Computed values

| Formula | Case | Functional | Remark | Result |
|---|---|---|---|---|
| amorphous In-Ga-Zn oxide (In:Ga:Zn = 1:3:2) | In atom (bonded to 6 O at 2.08 to 2.25 Å), defect-free, quenched sample 7 | r2SCAN with semicore states | such values missed their lab check, which had only other elements; a learned potential made the glass | quadrupole coupling C_Q of ¹¹⁵In 204 MHz |
| non-crystalline InGaZnO4 formed by cooling at 3 kelvin per picosecond | In atom (bonded to 5 O at 2.03 to 2.27 Å), pristine, quenched model 5 | DFT-r2SCAN | such values missed their lab check, which had only other elements; a learned potential made the glass | quadrupole coupling C_Q of ¹¹⁵In 155 MHz; field-gradient asymmetry η 0.27 |